{"formula": "O vacancy with added NH near the interface of amorphous Al₂O₃ on amorphous InGaZnO₄", "case": "at a depth of 1.5 Å in amorphous InGaZnO₄ from interface 1", "xc": "TASK", "remark": "one site in one model; a metastable level in HSE06; the glass itself may hold the carrier; the same calculation in HSE06 missed its lab check", "Fermi level above the amorphous InGaZnO₄ VBM at which charge states +3 and +2 have equal formation energy [eV]": 0.09, "Fermi level above the amorphous InGaZnO₄ VBM at which charge states +1 and 0 have equal formation energy [eV]": 0.09}
{"formula": "O vacancy with added NH near the interface of amorphous SiO₂ on amorphous InGaZnO₄", "case": "at a depth of 3.3 Å in amorphous InGaZnO₄ from interface 1", "xc": "r2SCAN", "remark": "one site in one model; the glass itself may hold the carrier; the passivant doesn't stay bonded at the defect; includes a wider rearrangement of the stack; an unsure charge correction; the same calculation in HSE06 missed its lab check", "Fermi level above the amorphous InGaZnO₄ VBM at which charge states +4 and +2 have equal formation energy [eV]": 0.53, "Fermi level above the amorphous InGaZnO₄ VBM at which charge states +2 and 0 have equal formation energy [eV]": 0.87}
{"formula": "V_O defect in the interface region of a-HfO₂ on a-InGaZnO₄", "case": "at a depth of 1.0 Å in amorphous InGaZnO₄ from interface 1", "xc": "HSE06", "remark": "one site in one model; one charge is only metastable; includes a wider rearrangement of the stack; a lower structure may be missing; this method missed its lab check", "Fermi level above the amorphous InGaZnO₄ VBM at which charge states +2 and +1 have equal formation energy [eV]": 4.45}